First-principles data

Within DFT-r2SCAN, orthorhombic Cu4 Ge4 Y3 in Immm (ε = +3% along [001], all other strain components zero) is found to have an energy relative to the unstrained structure of 9.774 meV/atom and a uniaxial stress (tension positive) of 5.689 GPa.
Within DFT-PBEsol, tetragonal Ge3 Ru4 V1 in I4/mmm (remark: doubtful) is found to have a degree of spin polarisation around E_F of 72.97 %.
Within sX-LDA, Mg2TaSe3 in P-3m1 is found to have a calculated bandgap of 0.00 eV.
Within DFT-PBEsol, monoclinic Ag2 Au2 Pt1 in Cm is found to have an average DOS within approximately ±0.2 eV of the Fermi level of 0.310 states/eV per atom.
monoclinic O6 Ta2 Ti1 in Cm was studied in MACE-MPA-0 (machine-learned potential), where its lowest Γ-point phonon frequency excluding acoustic modes (imaginary reported as negative) equals 58.55 cm⁻¹.
Within MACE-MPA-0 (machine-learned potential), hexagonal S1 Se5 Sn6 in P-62m is found to have an elastic stiffness coefficient c44 of 28.52 GPa, a Poisson's ratio (Hill) of 0.315, an aggregate compressional wave velocity V_P of 3.500 km/s, a v_t (polycrystal) of 1.819 km/s and a θ_D^el of 200.6 K.
orthorhombic Ag1 Au1 Cd4 Zr2 in Amm2 was studied in DFT-PBEsol, where its volume equals 19.6 Å^3/atom.
Fe2Pt6CuAg in Cm was studied in DFT-r2SCAN, where its formation enthalpy equals -0.17 eV atom⁻¹.
CdGd3O in R-3m (-2% uniaxial strain along [0001]) was studied in HISS, where its calculated bandgap equals 0.00 eV.
PdAuAl2 in Fm-3m was studied in EAM (force field), where its largest normal-mode wavenumber at the simulation cell's Brillouin-zone center equals 217.6 cm⁻¹ and its energy difference ΔE with respect to the P-3m1 phase equals -246.2 meV/atom.
Within DFT-r2SCAN, cubic Hf3 N1 Ta1 in Pm-3m is found to have a lattice parameter along the a axis of 4.431 Å, a theoretical density of 13.94 g/cc and an average nearest-neighbor distance of 2.399 Å.
Ta2CrOs in P4/mmm was studied in PET-OMat-S (machine-learned potential), where its lowest Γ-point phonon frequency excluding acoustic modes (imaginary reported as negative) equals 106.3 cm⁻¹.